First-principles data

LAK on r²SCAN geometries gives a Ga atom (bonded to 5 O; 3.26 Å from the defect) at an O vacancy holding one H (charge +1; as H on metal; the missing O was bonded to 1 In and 2 Ga; nearest metals Ga at 2.1 Å, In at 2.3 Å, Ga at 2.7 Å, Ga at 3.3 Å and In at 3.5 Å) in amorphous In-Ga oxide (In:Ga = 3:1) (remark: such values missed their lab check; a learned potential made the glass) a ⁷¹Ga NMR quadrupolar coupling parameter C_Q of 9.2 MHz.
RPBE at r²SCAN's lattice predicts that C(i) in monoclinic Ga2O3 (charge +2, C1 symmetry, local vibrational mode: the 3rd highest of 3) (remark: its lab check passed, but had no case like this; may lie within the host's longitudinal optical band) has a harmonic wavenumber of 804 1/cm.
B3LYP-D4/C-PCM predicts that the intermediate in the aqueous cleavage of the Si-H bond of Si(OH)-H on an edge of a ten-atom cage cut from silicon and capped with H, as on a (100) face (a cluster model of silicon) by water (3 further explicit waters, in pure water, associative path; at this point: adduct) has a Si-H bond distance (bond to the leaving group) of 1.502 Å.
RPBE//rev-vdW-DF2 predicts that the reaction Mo(cyclo[C(CHCH3)CHCHCHCHCH])(PhEt)* → Mo(PhEt)* + cyclo[C(CHCH3)CHCHCHCHCH]* on Mo(321) (PhEt: ethylbenzene) (remark: this method puts whole depositions too far uphill; close to its periodic image, so may depend on the cell's size) has a ΔrE for separately adsorbed species of -0.79 eV.
B3LYP-D4/C-PCM gives the intermediate in the aqueous cleavage of the Si-Si bond of Si(BH3⁻)(SiH3)(OH)-SiH3 (a cluster model of silicon with boron) by HF2⁻ (3 further explicit waters, etchant at 1 mol/L, direct path with no adduct; at this point: with the bond broken and a new group on the center) (remark: continuum solvation is poor at so high a charge) a Si–Si distance to the leaving group of 4.176 Å, a Si–F bond distance (new bond) of 1.673 Å and an angle between the newly formed bond and the leaving-group bond of 92 degrees.
B3LYP-D4/C-PCM with no outer waters gives [Si(C6H5O)(OH)3] dissolved in water (tetrahedral, singlet, ligand bound by 1 phenolic O; ligand, in any protonation state: phenolate) a highest harmonic vibrational frequency of 3814 1/cm.
HSE06 ΔSCF on r²SCAN geometries gives B(i) in diamond cubic Si [Fd-3m, No. 227] (charge -1, atom: B with 4 Si at 1.94 to 2.10 Å, part of the defect) (remark: such values missed their lab check, which had only other elements; one k-point can split like atoms by about 0.3 eV) a B 1s core-level shift with respect to B_Si in the -1 charge state of -0.62 eV.
HSE06 gives Sb(Hf) in HfSiO4 [I4_1/amd, No. 141] (in its lowest form at each charge) (remark: not checked against measurements) a variation in defect formation energy with Fermi level at the top of the valence band, charge state -1, isotropic volume change of -1.5% of 247 meV, a variation in defect formation energy with Fermi level at the top of the valence band, charge state -1, isotropic volume change of +1.5% of -246 meV, a ΔE_form (-2% biaxial strain, (001) plane, q = -1, EF at VBM) of 444 meV, a ΔE_form (+2% biaxial strain, (001) plane, q = -1, EF at VBM) of -421 meV, a ΔEf (q = -1, EF = E_VBM) at -1% strain under uniaxial stress along [100] of 102 meV and a ΔEf (q = -1, EF = E_VBM) at +1% strain under uniaxial stress along [100] of -103 meV.
HSE06 ΔSCF on r²SCAN geometries predicts that a Zn atom (neighbours O at 1.91, 1.92, 1.95 and 2.12 Å; nearest metal Zn at 2.75 Å) in a-GaZnO (Ga:Zn = 1:2) (defect-free, quenched sample 2) (remark: not checked against measurements; a learned potential made the glass) has a Zn 2p core-level shift (CLS) from the mean Zn binding energy in the pristine film of -0.03 eV.
r²SCAN ΔSCF on r²SCAN+rVV10 geometries predicts that a Cl atom (in Cl3Hf; bonded to Hf, and to In of the surface) of the adsorbed product of the step HfCl4 → HfCl3* + Cl* on bare bixbyite In2O3(111) (coverage 0.56 per nm²) (remark: not checked against measurements; the product may have lower forms) has a Cl 2p3/2 BE shift (reference: Cl attached to Hf in HfCl4 vapor) of -2.56 eV, an initial-state component of the Cl 2p3/2 binding energy shift with respect to Cl bound to Hf in gaseous HfCl4 of -1.20 eV and a final-state term of ΔBE(Cl 2p3/2) vs. gas-phase HfCl4 (reference Cl bonded to Hf) of -1.36 eV.
HSE06 gives a water molecule taken up intact or as two OH groups by amorphous InGaZnO4 formed by cooling at 270 kelvin per picosecond (at a site beside a void where it rests at charge 0 as two hydroxyls, with O bonded to Ga at 1.85 Å, In at 2.09 Å, and O bonded to Zn at 1.96 Å, Zn at 2.01 Å, Zn at 2.15 Å) (remark: a learned potential made the glass; not checked against measurements, and a related check on crystals missed; one site in one model) an energy of the dissociated state (two OH groups) relative to the molecular state of -1.34 eV.
r²SCAN-D4//ωB97X-D3(BJ) predicts that gaseous ReCl4 (name: rhenium tetrachloride) has a ΔEel(quartet → doublet) of 0.22 eV.
rev-vdW-DF2//r²SCAN+rVV10 gives SiH3(NEt2) adsorbed on bare anatase TiO2(101) (coverage 0.86 per nm², intact) (remark: not checked against measurements) an adsorption energy, negative when adsorption is favourable of -0.84 eV.
B3LYP-D4/C-PCM gives the first transition state in the aqueous oxidation of the Si-Si bond of Si(OH)3-SiH3 (a cluster model of silicon) by HO2⁻ (no further explicit waters, etchant at 1 mol/L, multistep oxidation; at this point: Si-O forms and H transfer) a Si–Si distance to the leaving group of 2.331 Å, a magnitude of the imaginary vibrational frequency of 50 1/cm, an internuclear distance of the nascent Si–O bond of 2.667 Å and a ∠(incoming group···central atom–leaving group) of 71 degrees.
r²SCAN+rVV10 gives a surface Ru atom (bonded to 2 H and 9 Ru; level with the adsorbate-free surface's top heavy atom; one of 3 alike) beside reacted Ta(NMe2)5 (turned into C10H31N5Ta (with H from the slab, with no bond to the surface)) on Ru(0001), with a full layer of H in fcc hollows (coverage 0.99 per nm²) (remark: other products may be lower) a shortest Ru-H bond distance of 1.88 Å, a Ru-H bond length (max) of 1.89 Å, a d_min(Ru–Ru) of 2.59 Å and a maximum bond distance r_max(Ru–Ru) of 2.71 Å.
RPBE + transition-state theory with r²SCAN vibrations predicts that v(Si) in LaSi2 [I4_1/amd, No. 141] (remark: the same calculation in r2SCAN missed its lab check on diffusion in compounds) has a log10 of the basal-plane defect diffusion coefficient in cm²/s at 300 °C of -5.7.